First-principles data

[DFT-r2SCAN] InPd12Sb3 (space group P4/mmm): Pd 4d PDOS at EF (states/eV/Pd atom) = 0.34, In 5s PDOS at EF (states/eV/In atom) = 0.041, In 5p PDOS at EF (states/eV/In atom) = 0.18, Sb 5s PDOS at EF (states/eV/Sb atom) = 0.048, Sb 5p PDOS at EF (states/eV/Sb atom) = 0.67
[DFT-r2SCAN] NdLiGe (space group P-62m): Nd 5d PDOS at EF (states/eV/Nd atom) = 0.029, Ge 4s PDOS at EF (states/eV/Ge atom) = 0.00, Ge 4p PDOS at EF (states/eV/Ge atom) = 0.041